{"compound": "adsorbed AlH2I on Al/Ni-terminated NiAl(110)", "method": "rev-vdW-DF2", "remark": "this method missed its lab check on binding energies", "adsorption free energy in the harmonic approximation at 200 °C and 10 Pa [eV]": -0.74, "adsorption free energy in the harmonic approximation at 300 °C and 10 Pa [eV]": -0.47, "adsorption free energy in the harmonic approximation at 400 °C and 10 Pa [eV]": -0.21}
{"compound": "BH2OC(CH3)(CHC(CH3)(O))/Mo(110)", "method": "RPBE//rev-vdW-DF2", "remark": "the same calculation in rev-vdW-DF2 missed its lab check on binding energies", "adsorption free energy in the harmonic approximation at 200 °C and 10 Pa [eV]": 0.07, "adsorption free energy in the harmonic approximation at 300 °C and 10 Pa [eV]": 0.40, "adsorption free energy in the harmonic approximation at 400 °C and 10 Pa [eV]": 0.72}
{"compound": "adsorbed CH3CH(CH3)CH3 on Al/Co-terminated CoAl(110)", "method": "rev-vdW-DF2", "remark": "this method missed its lab check on binding energies", "adsorption free energy in the harmonic approximation at 200 °C and 10 Pa [eV]": 0.64, "adsorption free energy in the harmonic approximation at 300 °C and 10 Pa [eV]": 0.86, "adsorption free energy in the harmonic approximation at 400 °C and 10 Pa [eV]": 1.09}
{"compound": "SiHBr3(ads) on HfSi(210) (Si-term., b < c < a)", "method": "optB88-vdW//rev-vdW-DF2", "remark": "the same calculation in rev-vdW-DF2 missed its lab check on binding energies; some starts fell apart, so it may be short-lived", "adsorption free energy in the harmonic approximation at 200 °C and 10 Pa [eV]": -0.77, "adsorption free energy in the harmonic approximation at 300 °C and 10 Pa [eV]": -0.51, "adsorption free energy in the harmonic approximation at 400 °C and 10 Pa [eV]": -0.26}
{"compound": "AlH(CH3)Cl(ads) on Al3Ta(110) with Al termination", "method": "optB88-vdW//rev-vdW-DF2", "remark": "the same calculation in rev-vdW-DF2 missed its lab check on binding energies", "adsorption free energy in the harmonic approximation at 200 °C and 10 Pa [eV]": -0.62, "adsorption free energy in the harmonic approximation at 300 °C and 10 Pa [eV]": -0.34, "adsorption free energy in the harmonic approximation at 400 °C and 10 Pa [eV]": -0.08}
{"compound": "Si-terminated hexagonal MoSi2(10-11) with adsorbed SiF4", "method": "rev-vdW-DF2", "remark": "this method missed its lab check on binding energies", "adsorption free energy in the harmonic approximation at 200 °C and 10 Pa [eV]": 0.85, "adsorption free energy in the harmonic approximation at 300 °C and 10 Pa [eV]": 1.06, "adsorption free energy in the harmonic approximation at 400 °C and 10 Pa [eV]": 1.27}
{"compound": "NHNH on Ru(0001)", "method": "RPBE//rev-vdW-DF2", "remark": "the same calculation in rev-vdW-DF2 missed its lab check on binding energies", "adsorption free energy in the harmonic approximation at 200 °C and 10 Pa [eV]": -0.32, "adsorption free energy in the harmonic approximation at 300 °C and 10 Pa [eV]": -0.06, "adsorption free energy in the harmonic approximation at 400 °C and 10 Pa [eV]": 0.20}
{"compound": "CH3NC(CH3)NCH2 on Ir(111)", "method": "optB88-vdW//rev-vdW-DF2", "remark": "the same calculation in rev-vdW-DF2 missed its lab check on binding energies", "adsorption free energy in the harmonic approximation at 200 °C and 10 Pa [eV]": -1.68, "adsorption free energy in the harmonic approximation at 300 °C and 10 Pa [eV]": -1.37, "adsorption free energy in the harmonic approximation at 400 °C and 10 Pa [eV]": -1.06}
{"compound": "CO on Ni(111)", "method": "RPBE//rev-vdW-DF2", "remark": "the same calculation in rev-vdW-DF2 missed its lab check on binding energies", "adsorption free energy in the harmonic approximation at 200 °C and 10 Pa [eV]": -0.30, "adsorption free energy in the harmonic approximation at 300 °C and 10 Pa [eV]": -0.07, "adsorption free energy in the harmonic approximation at 400 °C and 10 Pa [eV]": 0.17}
{"compound": "CH4 adsorbate on IrSi(011) with Si termination, indexed with axes b < a < c", "method": "rev-vdW-DF2", "remark": "this method missed its lab check on binding energies", "adsorption free energy in the harmonic approximation at 200 °C and 10 Pa [eV]": 0.65, "adsorption free energy in the harmonic approximation at 300 °C and 10 Pa [eV]": 0.80, "adsorption free energy in the harmonic approximation at 400 °C and 10 Pa [eV]": 0.95}
{"compound": "Rh(acac)3 adsorbed on Al/Rh-terminated RhAl(110)", "system": "acac: acetylacetonate", "method": "rev-vdW-DF2", "remark": "this method missed its lab check on binding energies", "adsorption free energy in the harmonic approximation at 200 °C and 10 Pa [eV]": 0.56, "adsorption free energy in the harmonic approximation at 300 °C and 10 Pa [eV]": 0.91, "adsorption free energy in the harmonic approximation at 400 °C and 10 Pa [eV]": 1.26}
{"compound": "adsorbed AlHCl2 on Al/Ir-terminated IrAl(110)", "method": "rev-vdW-DF2", "remark": "this method missed its lab check on binding energies; a bond is so stretched that an adsorbate may be little more than its pieces", "adsorption free energy in the harmonic approximation at 200 °C and 10 Pa [eV]": -1.76, "adsorption free energy in the harmonic approximation at 300 °C and 10 Pa [eV]": -1.51, "adsorption free energy in the harmonic approximation at 400 °C and 10 Pa [eV]": -1.26}
{"compound": "N2(ads) on TiSi(210) (Si-term., b < c < a)", "method": "r²SCAN+rVV10//rev-vdW-DF2", "remark": "the same calculation in rev-vdW-DF2 missed its lab check on binding energies", "adsorption free energy in the harmonic approximation at 200 °C and 10 Pa [eV]": 0.39, "adsorption free energy in the harmonic approximation at 300 °C and 10 Pa [eV]": 0.60, "adsorption free energy in the harmonic approximation at 400 °C and 10 Pa [eV]": 0.81}
{"compound": "Si-terminated C49-TiSi2(021) slab (cell edges a < c < b) with adsorbed SiH3Br", "method": "r²SCAN+rVV10//rev-vdW-DF2", "remark": "the same calculation in rev-vdW-DF2 missed its lab check on binding energies; some starts fell apart, so it may be short-lived", "adsorption free energy in the harmonic approximation at 200 °C and 10 Pa [eV]": 0.87, "adsorption free energy in the harmonic approximation at 300 °C and 10 Pa [eV]": 1.11, "adsorption free energy in the harmonic approximation at 400 °C and 10 Pa [eV]": 1.35}
{"compound": "MoO2I(ads) on Mo3Si(110) with Si termination", "method": "rev-vdW-DF2", "remark": "this method missed its lab check on binding energies", "adsorption free energy in the harmonic approximation at 200 °C and 10 Pa [eV]": -3.19, "adsorption free energy in the harmonic approximation at 300 °C and 10 Pa [eV]": -2.88, "adsorption free energy in the harmonic approximation at 400 °C and 10 Pa [eV]": -2.57}
{"compound": "CH3CHO adsorbed on Al-terminated RuAl(100)", "method": "optB88-vdW//rev-vdW-DF2", "remark": "the same calculation in rev-vdW-DF2 missed its lab check on binding energies", "adsorption free energy in the harmonic approximation at 200 °C and 10 Pa [eV]": -0.49, "adsorption free energy in the harmonic approximation at 300 °C and 10 Pa [eV]": -0.22, "adsorption free energy in the harmonic approximation at 400 °C and 10 Pa [eV]": 0.05}
{"compound": "cyclo[C(CH2CH3)(SiH3)CHCHCHCH]* on Ru/Si-terminated CsCl-type RuSi(110)", "method": "rev-vdW-DF2", "remark": "this method missed its lab check on binding energies", "adsorption free energy in the harmonic approximation at 200 °C and 10 Pa [eV]": -0.98, "adsorption free energy in the harmonic approximation at 300 °C and 10 Pa [eV]": -0.65, "adsorption free energy in the harmonic approximation at 400 °C and 10 Pa [eV]": -0.34}
{"compound": "SiH3Cl(ads) on TaSi2(10-12) with Si termination", "method": "rev-vdW-DF2", "remark": "this method missed its lab check on binding energies", "adsorption free energy in the harmonic approximation at 200 °C and 10 Pa [eV]": 0.26, "adsorption free energy in the harmonic approximation at 300 °C and 10 Pa [eV]": 0.51, "adsorption free energy in the harmonic approximation at 400 °C and 10 Pa [eV]": 0.77}
{"compound": "adsorbed AlH(CH3)Br on Al/Sc-terminated Al3Sc(111)", "method": "optB88-vdW//rev-vdW-DF2", "remark": "the same calculation in rev-vdW-DF2 missed its lab check on binding energies; some starts fell apart, so it may be short-lived", "adsorption free energy in the harmonic approximation at 200 °C and 10 Pa [eV]": -0.47, "adsorption free energy in the harmonic approximation at 300 °C and 10 Pa [eV]": -0.21, "adsorption free energy in the harmonic approximation at 400 °C and 10 Pa [eV]": 0.05}
{"compound": "Al(N(CH3)2)2Cl adsorbed on Al-terminated θ-CuAl2(001)", "method": "optB88-vdW//rev-vdW-DF2", "remark": "the same calculation in rev-vdW-DF2 missed its lab check on binding energies", "adsorption free energy in the harmonic approximation at 200 °C and 10 Pa [eV]": -1.29, "adsorption free energy in the harmonic approximation at 300 °C and 10 Pa [eV]": -0.97, "adsorption free energy in the harmonic approximation at 400 °C and 10 Pa [eV]": -0.65}
{"compound": "SiHF3 adsorbed on Rh(211)", "method": "rev-vdW-DF2", "remark": "this method missed its lab check on binding energies; some starts fell apart, so it may be short-lived", "adsorption free energy in the harmonic approximation at 200 °C and 10 Pa [eV]": 0.88, "adsorption free energy in the harmonic approximation at 300 °C and 10 Pa [eV]": 1.09, "adsorption free energy in the harmonic approximation at 400 °C and 10 Pa [eV]": 1.30}
{"compound": "SiBr2 adsorbed on Si-terminated Mo5Si3(110)", "method": "rev-vdW-DF2", "remark": "this method missed its lab check on binding energies", "adsorption free energy in the harmonic approximation at 200 °C and 10 Pa [eV]": -1.30, "adsorption free energy in the harmonic approximation at 300 °C and 10 Pa [eV]": -1.03, "adsorption free energy in the harmonic approximation at 400 °C and 10 Pa [eV]": -0.77}
{"compound": "CO2* on γ-TiAl(110) with Al termination", "method": "r²SCAN+rVV10//rev-vdW-DF2", "remark": "the same calculation in rev-vdW-DF2 missed its lab check on binding energies; the slab's lower magnetic state isn't used", "adsorption free energy in the harmonic approximation at 200 °C and 10 Pa [eV]": -0.08, "adsorption free energy in the harmonic approximation at 300 °C and 10 Pa [eV]": 0.17, "adsorption free energy in the harmonic approximation at 400 °C and 10 Pa [eV]": 0.41}
{"compound": "CH3C(CH2)NH2 on Co(0001)", "method": "rev-vdW-DF2", "remark": "this method missed its lab check on binding energies", "adsorption free energy in the harmonic approximation at 200 °C and 10 Pa [eV]": -0.14, "adsorption free energy in the harmonic approximation at 300 °C and 10 Pa [eV]": 0.15, "adsorption free energy in the harmonic approximation at 400 °C and 10 Pa [eV]": 0.44}
{"compound": "Al(C2H5)2I(ads) on Al3Ti(110) with Al termination", "method": "rev-vdW-DF2", "remark": "this method missed its lab check on binding energies; some starts fell apart, so it may be short-lived", "adsorption free energy in the harmonic approximation at 200 °C and 10 Pa [eV]": 0.01, "adsorption free energy in the harmonic approximation at 300 °C and 10 Pa [eV]": 0.29, "adsorption free energy in the harmonic approximation at 400 °C and 10 Pa [eV]": 0.57}
{"compound": "CH3I on W(110)", "method": "rev-vdW-DF2", "remark": "this method missed its lab check on binding energies", "adsorption free energy in the harmonic approximation at 200 °C and 10 Pa [eV]": -0.11, "adsorption free energy in the harmonic approximation at 300 °C and 10 Pa [eV]": 0.12, "adsorption free energy in the harmonic approximation at 400 °C and 10 Pa [eV]": 0.34}